Calculated properties

When the complex formed by F at an interstitial site and Ge incorporated on the Ga sublattice in gallium nitride (GaN) (charge +1, spin 1/2, about C1 symmetry, nucleus: Ga with 4 N at 1.89 to 1.95 Å, 1.89 Å from the atom with the most spin) is calculated with HSE (remark: this charge is never the stable one; the isotropic part lacks core polarization), the isotropic ⁶⁹Ga hyperfine coupling a is -106 MHz and the axial ⁶⁹Ga hyperfine coupling b (A∥ = a + 2b) is 2.13 MHz.

When thermal ALD of Ti5Si3 on Si/Ti-terminated Ti5Si3(0001) from Ti(CH3)2Cp2, then SiH4 (doses: 10 Pa for 2 s then 100 Pa for 10 s, with 5 s purges) is calculated with a mean-field microkinetic model on r2SCAN+rVV10//rev-vdW-DF2 (worse than guessing on published processes) (remark: this model missed its lab check; the model has no sink for the precursor's carbon, so any that stays limits growth; no growth of Ti5Si3, with solid TiC favoured; that may be false, as this functional puts deposition too far uphill), the net Si growth per cycle (100 °C) is 0.00 atoms/nm², the net Ti growth per cycle (100 °C) is 0.00 atoms/nm², the net Si growth per cycle (200 °C) is 0.010 atoms/nm² and the net Ti growth per cycle (200 °C) is 0.00 atoms/nm².

When the surface step AlH(CH₃)₂(ads) → AlH(CH₃)(ads) + CH₃(ads) on Al/Ni-terminated NiAl(110) with a preadsorbed CH₃ coverage of 5.3 nm⁻² (cell cross-section 0.94 nm^2) is calculated with rev-vdW-DF2 (remark: this method missed its lab check on clean surfaces' barriers), the activation barrier from the adsorbed reactant is 0.55 eV, the reverse activation barrier from the separately adsorbed products is 0.23 eV, the energy of the transition state relative to the gas-phase reactant is -1.41 eV and the energy of the transition state less that on the clean surface, both relative to the gas is -0.01 eV.

We ran r2SCAN+rVV10 on wurtzite Zn₀.₆₇Mg₀.₃₃O doped with Si (4.17% of cation sites), charge-compensated by cation vacancies (4.17% of cation sites) (stress-free, Zn₂₈Mg₁₆Si₂O₄₈ SQS supercell, one configuration) and found that its mean Born effective charge of O (perpendicular to c) is -1.93 e and its mean Born effective charge of O (along c) is -1.99 e.